DFT results

Y2PtTe [R-3m], (11-20) surface, 4.1 Å film / r2SCAN+D3(BJ) / E<sub>surf</sub> 1.09 J/m^2
CaPb [P4/mmm], (101) surface, 11.2 Å film / DFT (r2SCAN) / E<sub>surf</sub> 0.58 J/m^2
PtSi<sub>2</sub> (110) surface [Pnnm, #58], film thickness 12.3 Å / r2SCAN+SOC / E<sub>surf</sub> 1.41 J/m^2
Sr<sub>3</sub>YZn<sub>4</sub> (110) surface [P4/mmm, #123], film thickness 10.6 Å / hybrid DFT (HSE06) (remark: doubtful: it includes the strain energy of another functional's geometry) / E<sub>surf</sub> 0.63 J/m^2
FrRb<sub>2</sub>TaTe<sub>4</sub> (001) surface [I-42m, #121], film thickness 9.2 Å / hybrid DFT (HSE06) / E<sub>surf</sub> 0.11 J/m^2
CoPt<sub>2</sub>Ni (110) surface [P4/mmm, #123], film thickness 7.5 Å / DFT (r2SCAN) / E<sub>surf</sub> 2.19 J/m^2
Zr4VCN4 [I4mm], (110) surface, 9.0 Å film / DFT (r2SCAN) / E<sub>surf</sub> 1.48 J/m^2
Fe<sub>3</sub>Ni<sub>2</sub> (100) surface [Pmna, #53], film thickness 8.0 Å / BEEF-vdW (remark: doubtful: it includes the strain energy of another functional's geometry) / E<sub>surf</sub> 2.13 J/m^2
Cd<sub>2</sub>HgS<sub>3</sub> (100) surface [Cmc2<sub>1</sub>, #36], film thickness 6.2 Å / PBEsol+D3 (remark: doubtful: it includes the strain energy of another functional's geometry) / E<sub>surf</sub> 0.60 J/m^2
Ca<sub>2</sub>FeN<sub>2</sub> (001) surface [C2/m, #12], film thickness 5.6 Å / DFT (PBEsol) (remark: not the ground state) / E<sub>surf</sub> 1.18 J/m^2
Ca<sub>2</sub>Ni (010) surface [Pnma, #62], film thickness 9.9 Å / OFR2 (remark: doubtful: it includes the strain energy of another functional's geometry) / E<sub>surf</sub> 0.80 J/m^2
Na<sub>5</sub>BrI<sub>4</sub> (110) surface [I4/mmm, #139], film thickness 12.7 Å / r2SCAN+SOC (remark: doubtful: it includes the strain energy of another functional's geometry) / E<sub>surf</sub> 0.12 J/m^2
WAl (100) surface [P4/nmm, #129], film thickness 13.0 Å / DFT (r2SCAN) / E<sub>surf</sub> 2.91 J/m^2
NiBi<sub>2</sub>O<sub>6</sub> (001) surface [P4<sub>2</sub>/mnm, #136], film thickness 14.7 Å / DFT (PBEsol) / E<sub>surf</sub> 1.05 J/m^2
MnNi<sub>2</sub>Ga<sub>3</sub> (101) surface [P4/mmm, #123], film thickness 10.5 Å / DFT (r2SCAN) / E<sub>surf</sub> 1.61 J/m^2
tetragonal NdRu2Ge2(100) surface [I4/mmm], 8.4 Å thin film / DFT (PBEsol) / E<sub>surf</sub> 2.08 J/m^2
orthorhombic Ca2AuN(110) surface [Cmcm], 10.3 Å thin film / DFT (PBEsol) / E<sub>surf</sub> 1.09 J/m^2
YHOSe (100) surface [P2<sub>1</sub>/m, #11], film thickness 15.4 Å / r2SCAN+D3(BJ)-ATM / E<sub>surf</sub> 0.65 J/m^2
MgHf<sub>4</sub>Zn<sub>5</sub> (110) surface [P4/mmm, #123], film thickness 6.9 Å / optPBE-vdW (remark: doubtful: it includes the strain energy of another functional's geometry) / E<sub>surf</sub> 1.50 J/m^2
Ba<sub>2</sub>SnBi<sub>2</sub> (001) surface [Immm, #71], film thickness 10.2 Å / SevenNet-0 (machine-learned potential) / E<sub>surf</sub> 0.36 J/m^2
BaCdOS [P63mc], (11-20) surface, 10.4 Å film / hybrid DFT (HSE06) / E<sub>surf</sub> 0.52 J/m^2
HgZn<sub>2</sub>Te<sub>3</sub> (010) surface [Cc, #9], film thickness 13.2 Å / Stillinger-Weber (force field) / E<sub>surf</sub> 0.57 J/m^2
CaPt<sub>2</sub>GeSi (100) surface [P4/nmm, #129], film thickness 8.5 Å / rev-vdW-DF2 (remark: doubtful: it includes the strain energy of another functional's geometry) / E<sub>surf</sub> 1.07 J/m^2
V4Pd5 [I4/mmm], (001) surface, 7.4 Å film / HISS (remark: doubtful: it includes the strain energy of another functional's geometry) / E<sub>surf</sub> 1.37 J/m^2